Relaxed structures from a DFT study of C on As's site at the Al core of the 90° Shockley partial in AlAs (F-43m)

They can include metastable forms and reference structures, such as a clean host or a free molecule. Learned potentials proposed many of the starting structures, and made any amorphous part.

The defect in the dipole's cell (Al288As287C, charge +1), relaxed in r2SCAN:
576
Lattice="19.6482 -19.728 0.0167 22.0094 19.728 -0.0284 0 0 16.0645" pbc="T T T"
As 10.991 -10.266 0.021
As 17.984 -10.271 0.008
Al 20.309 -9.454 0.005
As 20.344 -6.99 0.011
As 27.231 -7.009 0.004
Al 15.721 -6.151 0.004
Al 22.665 -6.168 0.008
Al 29.539 -6.222 0.025
Al 8.609 -6.121 0.005
As 29.606 -3.752 0.02
As 15.851 -3.69 0.003
As 22.794 -3.702 0.007
Al 18.215 -2.871 0.008
Al 25.116 -2.867 -0.004
As 3.522 -0.398 -0.001
As 18.561 -0.425 -0.004
Al 7.939 0.513 0.018
As 35.484 2.834 0.005
As 21.186 2.874 0
Al 23.518 3.714 -0.004
Al 16.666 3.763 0.003
As 30.653 6.117 0.037
As 16.748 6.202 0.013
As 23.633 6.173 0.001
Al 12.155 6.996 -0.003
Al 19.048 7.004 0.005
Al 25.963 6.99 0.004
Al 32.992 6.971 0.002
As 12.156 9.431 -0.003
As 19.068 9.456 0.007
As 26.001 9.456 -0.002
Al 14.459 10.22 0.034
Al 21.369 10.287 -0.004
Al 28.327 10.282 0.007
As 21.332 12.749 -0.011
As 28.302 12.752 -0.011
Al 16.723 13.483 -0.002
Al 23.64 13.576 -0.017
Al 30.636 3.634 0.099
As 14.433 12.666 0.077
Al 31.922 -3.022 0.231
Al 13.979 0.629 0.282
As 32.478 -0.611 0.743
Al 11.676 0.624 1.459
As 34.782 -0.616 1.744
As 12.273 -3.592 1.887
As 28.848 -0.475 1.944
Al 24.364 0.426 1.939
Al 39.345 0.436 1.946
Al 6.498 3.765 1.923
As 22.026 19.314 1.941
As 17.009 -16.839 1.997
Al 19.331 -16.016 1.991
As 19.192 -13.56 2.005
As 26.074 -13.524 1.983
Al 14.487 -12.762 2.017
Al 21.506 -12.743 2
As 14.481 -10.278 2.015
As 21.463 -10.284 2.007
As 28.34 -10.27 2.003
Al 23.775 -9.474 1.999
Al 30.654 -9.519 2.017
Al 9.827 -9.398 2.03
Al 16.82 -9.45 2.019
As 30.645 -7.086 2.02
As 16.858 -6.977 2.026
As 23.797 -7.011 2.008
As 9.839 -6.899 2.015
Al 19.199 -6.163 2.021
Al 26.101 -6.191 2.009
Al 12.197 -6.077 1.963
As 5.041 -3.663 2.016
As 19.33 -3.698 2.028
As 26.197 -3.727 2.005
Al 35.153 -3.048 2.015
Al 21.673 -2.866 2.013
Al 28.503 -2.936 2.019
Al 7.363 -2.782 2.041
Al 14.713 -2.82 1.999
As 22.01 -0.413 1.993
Al 4.658 0.438 2.026
Al 17.545 0.414 2.043
As 4.242 2.876 1.98
As 10.966 2.942 1.958
As 17.751 2.874 2.011
As 24.687 2.877 1.996
Al 34.207 3.588 2.018
Al 20.059 3.706 2.012
Al 27.056 3.681 2.004
Al 13.231 3.812 1.991
As 34.155 6.085 2.001
As 13.296 6.241 2.018
As 20.175 6.165 2.013
As 27.139 6.151 2.008
Al 8.717 7.021 1.966
Al 15.606 6.994 2.024
Al 22.485 7.001 2.01
Al 29.485 6.963 2.048
As 15.616 9.436 2.037
As 22.523 9.464 2.006
As 29.514 9.451 2.017
Al 17.912 10.256 2.017
Al 24.84 10.292 2.005
As 17.874 12.711 2.015
As 24.815 12.759 1.996
Al 20.163 13.552 1.998
Al 27.135 13.598 2
As 20.05 16.013 1.98
Al 22.338 16.857 1.97
Al 32.936 -6.307 2.126
As 15.269 -0.421 2.083
As 7.038 -0.327 2.125
As 31.77 2.783 2.154
As 32.894 -3.87 2.268
Al 31.079 0.412 2.477
As 11.817 -0.402 3.727
Al 11.196 -2.771 3.945
As 38.131 -0.419 3.898
Al 27.697 0.414 3.901
Al 35.749 0.42 3.877
As 20.46 -16.849 4.012
Al 22.759 -16.018 4.014
As 15.691 -13.564 4.018
As 22.64 -13.567 4.015
Al 18.023 -12.744 4.016
Al 24.938 -12.747 4.013
As 10.991 -10.27 4.032
As 17.99 -10.28 4.02
As 24.893 -10.298 4.018
Al 20.316 -9.463 4.019
Al 27.191 -9.494 4.015
Al 13.32 -9.405 4.017
As 27.187 -7.055 4.02
As 20.349 -7 4.022
As 13.34 -6.914 4.004
Al 29.502 -6.34 4.028
Al 22.67 -6.182 4.019
Al 15.701 -6.124 4.033
Al 8.682 -6.007 4.028
As 29.493 -3.92 4.011
As 36.29 -3.77 4.045
As 22.789 -3.716 4.017
As 8.711 -3.485 4.027
Al 3.795 -2.869 4.012
Al 18.188 -2.853 4.034
Al 25.105 -2.884 4.011
As 3.449 -0.418 3.978
As 25.393 -0.425 3.982
Al 1.13 0.427 3.974
Al 20.911 0.421 4.037
As 28.21 2.839 4.034
As 14.318 2.868 3.981
As 21.194 2.875 4.02
As 35.473 2.863 4.002
As 7.556 3.026 3.99
Al 16.617 3.691 4.019
Al 23.527 3.71 4.008
Al 37.823 3.702 3.977
Al 9.852 3.803 3.976
As 16.72 6.149 4.029
As 9.858 6.242 3.97
As 23.645 6.174 4.013
Al 12.155 7.024 4.02
Al 19.024 6.973 4.021
Al 25.975 7.001 4.014
Al 32.993 6.963 4.015
As 19.055 9.43 4.021
As 12.152 9.458 4.024
As 26.022 9.474 4.01
Al 21.356 10.269 4.015
Al 28.352 10.32 4.018
As 21.318 12.73 4.006
As 28.361 12.809 4.002
Al 16.726 13.5 4.032
Al 23.623 13.56 4
As 23.502 16.019 3.984
Al 18.888 16.854 3.978
As 15.802 -3.654 4.051
As 18.566 -0.408 4.096
Al 14.105 0.398 4.069
Al 30.622 3.628 4.149
As 30.649 6.111 4.079
Al 14.466 10.211 4.052
As 14.452 12.646 4.093
Al 8.055 0.633 4.234
Al 31.703 -3.045 4.27
As 31.186 -0.625 4.804
Al 10.359 0.617 5.387
As 28.874 -0.621 5.781
As 34.814 -0.48 5.918
Al 39.304 0.423 5.922
As 22.004 19.317 5.947
As 16.982 -16.849 6.022
Al 19.31 -16.024 6.031
As 19.18 -13.566 6.03
As 26.071 -13.528 6.04
Al 21.496 -12.75 6.032
Al 14.522 -12.722 6.028
As 21.454 -10.291 6.033
As 28.341 -10.272 6.025
As 14.496 -10.249 6.022
Al 23.767 -9.484 6.037
Al 30.649 -9.501 6.05
Al 9.828 -9.401 6.039
Al 16.834 -9.442 6.027
As 16.871 -6.977 6.028
As 23.782 -7.024 6.035
As 9.837 -6.903 6.036
Al 19.208 -6.164 6.03
Al 26.087 -6.222 6.033
Al 12.187 -6.064 6.03
As 26.158 -3.768 6.028
As 5.009 -3.698 6.012
As 19.338 -3.703 6.031
As 12.245 -3.574 6.039
Al 28.467 -3.043 6.009
Al 21.679 -2.872 6.027
Al 35.13 -2.945 6.034
Al 7.317 -2.799 6.015
As 6.742 -0.399 6.045
As 22.022 -0.421 6.041
Al 4.471 0.427 6.024
Al 24.344 0.437 6.011
As 4.227 2.881 6.017
As 10.97 2.943 5.951
As 17.723 2.867 6.039
As 24.67 2.886 6.024
Al 13.255 3.734 5.994
Al 20.045 3.693 6.027
Al 27.027 3.704 6.02
Al 34.285 3.698 6.045
As 13.288 6.183 6.011
As 20.166 6.155 6.029
As 27.13 6.168 6.028
As 34.203 6.163 6.02
Al 8.718 7.013 5.992
Al 15.59 6.974 6.037
Al 22.48 6.988 6.021
As 22.517 9.45 6.021
As 29.51 9.465 6.032
Al 17.908 10.237 6.03
Al 24.834 10.276 6.017
As 17.878 12.688 6.028
As 24.801 12.739 6.007
Al 20.16 13.552 6.012
Al 27.119 13.572 6.003
As 20.041 16.016 5.991
Al 22.328 16.858 5.989
As 30.644 -7.063 6.057
Al 32.945 -6.299 6.113
Al 14.659 -2.793 6.077
Al 17.367 0.421 6.094
Al 6.497 3.758 6.062
Al 29.474 6.984 6.063
As 15.609 9.42 6.057
As 32.912 -3.858 6.197
As 14.979 -0.346 6.221
As 31.95 2.836 6.17
Al 32.599 0.455 6.485
As 10.191 -0.401 7.686
Al 10.831 -2.776 7.944
Al 27.938 0.42 7.917
Al 35.967 0.397 7.882
As 20.48 -16.847 8.046
As 15.688 -13.557 8.039
As 22.648 -13.566 8.044
Al 18.017 -12.735 8.039
As 10.992 -10.265 8.049
As 17.984 -10.271 8.04
Al 20.309 -9.455 8.04
Al 27.212 -9.47 8.039
Al 13.326 -9.423 8.035
As 20.344 -6.991 8.042
As 27.231 -7.012 8.043
As 13.363 -6.943 8.021
Al 22.665 -6.168 8.039
Al 8.605 -6.118 8.045
Al 15.719 -6.149 8.039
As 36.28 -3.798 8.023
As 8.51 -3.652 8.044
As 15.845 -3.69 8.042
As 22.794 -3.702 8.038
Al 3.809 -2.866 8.026
Al 18.208 -2.872 8.045
Al 25.116 -2.868 8.029
As 3.412 -0.421 8.049
As 25.554 -0.419 7.958
As 38.272 -0.434 7.965
Al 1.085 0.423 8.022
Al 20.878 0.419 8.032
Al 7.91 0.464 7.989
As 35.482 2.833 8.037
As 21.182 2.871 8.037
As 28.242 2.861 8.005
Al 23.515 3.711 8.031
Al 37.81 3.708 8.011
Al 9.859 3.774 7.955
Al 16.654 3.757 8.049
As 9.847 6.216 7.996
As 16.742 6.196 8.049
As 23.631 6.17 8.034
Al 12.15 6.986 8.015
Al 19.042 6.998 8.039
Al 25.962 6.987 8.037
Al 32.993 6.972 8.031
As 12.154 9.423 8.027
As 19.063 9.45 8.042
As 25.999 9.452 8.031
Al 21.363 10.28 8.03
Al 28.326 10.278 8.04
As 21.322 12.74 8.023
As 28.299 12.747 8.019
Al 16.721 13.481 8.03
Al 23.629 13.564 8.015
As 23.511 16.024 8
Al 18.887 16.829 8.005
Al 22.794 -16.02 8.067
Al 24.953 -12.756 8.068
As 24.913 -10.294 8.051
Al 29.539 -6.223 8.06
As 29.606 -3.753 8.054
As 18.547 -0.426 8.059
As 7.606 2.911 8.094
As 14.357 3.021 8.05
Al 30.637 3.634 8.129
As 30.653 6.118 8.068
Al 14.455 10.216 8.064
As 14.431 12.663 8.109
Al 31.923 -3.023 8.264
Al 13.942 0.623 8.308
As 32.48 -0.612 8.774
Al 11.584 0.691 9.364
As 34.783 -0.619 9.778
As 12.242 -3.545 9.918
As 16.99 -16.844 10.038
Al 19.305 -16.015 10.041
As 19.184 -13.558 10.044
Al 14.484 -12.762 10.048
Al 21.498 -12.74 10.049
As 14.479 -10.278 10.045
As 21.457 -10.281 10.044
As 28.34 -10.293 10.042
Al 16.818 -9.45 10.05
Al 23.767 -9.459 10.044
Al 30.649 -9.533 10.049
As 23.793 -7 10.044
As 9.844 -6.908 10.044
Al 26.101 -6.19 10.044
Al 12.188 -6.047 9.998
As 5.033 -3.661 10.046
As 26.198 -3.726 10.037
Al 35.151 -3.052 10.049
Al 21.673 -2.867 10.043
Al 14.693 -2.828 10.033
As 28.85 -0.475 9.975
As 22.013 -0.414 10.029
Al 4.564 0.446 10.026
Al 24.366 0.426 9.972
Al 39.327 0.431 9.994
As 24.689 2.877 10.028
As 10.883 2.965 10.001
Al 34.204 3.587 10.049
Al 20.052 3.7 10.049
Al 27.057 3.681 10.036
Al 13.167 3.809 10.033
As 34.153 6.084 10.031
As 13.279 6.234 10.045
As 20.169 6.159 10.047
As 27.14 6.151 10.041
Al 8.707 6.993 10.019
Al 22.481 6.997 10.043
As 29.515 9.45 10.05
As 22.52 9.46 10.039
Al 24.838 10.29 10.037
As 17.867 12.703 10.049
As 24.812 12.757 10.027
Al 20.157 13.545 10.033
Al 27.133 13.595 10.026
As 20.04 16.005 10.015
Al 22.327 16.849 10.007
As 21.999 19.304 10.006
As 26.094 -13.616 10.063
Al 9.831 -9.404 10.06
As 30.644 -7.097 10.053
As 16.859 -6.98 10.058
Al 19.199 -6.165 10.052
As 19.331 -3.701 10.06
Al 28.504 -2.936 10.051
Al 7.354 -2.791 10.091
As 15.19 -0.421 10.141
As 6.961 -0.314 10.105
Al 17.491 0.41 10.096
As 4.332 2.897 10.058
As 17.739 2.867 10.053
Al 15.591 6.986 10.055
Al 29.486 6.962 10.08
As 15.605 9.428 10.07
Al 17.903 10.249 10.051
Al 32.933 -6.313 10.159
As 31.768 2.783 10.185
As 32.892 -3.875 10.3
Al 6.683 3.647 10.318
Al 31.081 0.412 10.508
As 11.546 -0.327 11.777
As 38.12 -0.426 11.944
Al 27.701 0.415 11.931
Al 35.742 0.417 11.915
As 20.458 -16.852 12.045
Al 22.761 -16.034 12.043
As 22.648 -13.573 12.048
Al 24.953 -12.746 12.041
As 24.89 -10.296 12.049
Al 27.191 -9.498 12.046
Al 13.319 -9.404 12.045
As 13.34 -6.909 12.027
As 29.493 -3.923 12.043
As 22.789 -3.71 12.049
As 8.713 -3.523 12.042
Al 3.797 -2.868 12.044
Al 25.106 -2.882 12.042
Al 11.159 -2.767 11.991
As 3.464 -0.42 12.033
As 25.398 -0.424 12.013
Al 1.134 0.426 12.022
Al 7.5 1.092 12.017
As 14.279 2.874 12.011
As 35.461 2.86 12.037
C 7.596 3.023 12.009
Al 9.494 3.639 11.955
Al 23.529 3.709 12.04
Al 37.807 3.701 12.013
As 9.814 6.111 12.008
As 23.644 6.174 12.045
Al 12.103 6.963 12.044
Al 25.974 7 12.046
Al 32.993 6.96 12.047
As 26.02 9.474 12.042
Al 21.354 10.268 12.047
Al 28.35 10.315 12.05
As 21.319 12.729 12.039
As 28.355 12.806 12.032
Al 23.625 13.56 12.032
As 23.505 16.018 12.017
Al 18.881 16.846 12.013
As 15.684 -13.565 12.051
Al 18.013 -12.741 12.05
As 10.993 -10.275 12.063
As 17.985 -10.279 12.053
Al 20.309 -9.459 12.052
As 27.187 -7.058 12.052
As 20.347 -6.998 12.054
Al 29.502 -6.343 12.059
Al 22.665 -6.171 12.051
Al 15.703 -6.128 12.065
Al 8.68 -6.04 12.054
As 36.284 -3.781 12.079
As 15.801 -3.659 12.079
Al 18.187 -2.859 12.065
As 18.554 -0.413 12.124
Al 13.98 0.418 12.089
Al 20.905 0.419 12.066
As 28.212 2.84 12.066
As 21.196 2.872 12.051
Al 16.598 3.687 12.051
As 16.709 6.144 12.06
As 30.649 6.111 12.112
Al 19.017 6.969 12.053
As 12.126 9.41 12.055
As 19.052 9.426 12.053
Al 14.443 10.185 12.083
As 14.44 12.625 12.125
Al 16.715 13.487 12.065
Al 30.623 3.628 12.181
Al 31.703 -3.047 12.303
As 31.187 -0.626 12.835
Al 6.693 3.659 13.698
As 28.875 -0.621 13.813
Al 10.954 0.652 13.89
As 16.974 -16.851 14.05
As 26.098 -13.609 14.018
Al 21.493 -12.749 14.05
As 14.495 -10.251 14.05
As 5.046 -3.658 14.042
Al 28.467 -3.043 14.04
Al 7.368 -2.783 13.999
As 34.808 -0.482 13.954
As 6.972 -0.297 13.974
Al 24.349 0.438 14.039
Al 39.308 0.423 13.959
Al 4.574 0.456 14.025
As 4.345 2.905 13.989
As 10.889 3.033 13.952
Al 13.237 3.767 14.015
As 13.277 6.201 14.045
Al 8.711 6.999 13.999
Al 24.842 10.288 14.049
As 24.817 12.758 14.039
Al 20.161 13.552 14.044
Al 27.139 13.596 14.037
As 20.044 16.016 14.024
Al 22.334 16.858 14.022
As 22.015 19.315 13.991
Al 19.298 -16.024 14.052
As 19.176 -13.566 14.059
Al 14.519 -12.723 14.06
As 21.45 -10.289 14.061
As 28.342 -10.285 14.052
Al 23.759 -9.469 14.056
Al 30.646 -9.509 14.079
Al 9.83 -9.41 14.072
Al 16.832 -9.443 14.06
As 30.642 -7.07 14.087
As 16.872 -6.98 14.059
As 23.778 -7.013 14.063
As 9.841 -6.914 14.065
Al 32.942 -6.304 14.144
Al 19.209 -6.165 14.062
Al 26.086 -6.219 14.061
Al 12.19 -6.076 14.056
As 26.158 -3.765 14.059
As 19.342 -3.706 14.061
As 12.248 -3.579 14.059
Al 21.681 -2.871 14.059
Al 35.127 -2.948 14.067
Al 14.663 -2.8 14.105
As 22.029 -0.421 14.064
Al 17.349 0.424 14.109
As 17.724 2.867 14.06
As 24.673 2.887 14.055
Al 20.049 3.694 14.054
Al 27.029 3.704 14.052
Al 34.281 3.698 14.08
As 20.168 6.157 14.059
As 27.131 6.168 14.06
As 34.201 6.163 14.055
Al 15.589 6.975 14.069
Al 22.483 6.993 14.052
Al 29.474 6.983 14.095
As 15.605 9.419 14.088
As 22.523 9.458 14.053
As 29.51 9.464 14.064
Al 17.906 10.236 14.061
As 17.878 12.687 14.06
As 32.91 -3.863 14.229
As 14.935 -0.342 14.217
As 31.947 2.836 14.204
Al 32.595 0.455 14.519
As 10.207 -0.458 15.886
Al 27.938 0.42 15.949
Al 35.966 0.399 15.913
As 7.61 2.94 15.935
As 20.497 -16.847 16.039
Al 22.811 -16.023 16.02
Al 24.957 -12.755 16.019
As 24.914 -10.293 16.048
As 13.369 -6.956 16.045
Al 10.866 -2.854 16.001
As 25.553 -0.419 15.99
As 38.27 -0.434 15.996
Al 1.154 0.427 16.032
Al 20.888 0.421 16.05
As 28.241 2.86 16.038
As 14.369 3.027 16.049
Al 37.812 3.709 16.043
Al 9.867 3.792 16.045
As 9.852 6.228 16.022
As 23.533 16.039 16.029
Al 18.889 16.83 16.036
As 15.688 -13.556 16.07
As 22.654 -13.568 16.052
Al 18.018 -12.735 16.069
Al 27.211 -9.465 16.058
Al 13.329 -9.432 16.065
As 36.282 -3.796 16.055
As 8.518 -3.651 16.055
Al 3.836 -2.852 16.06
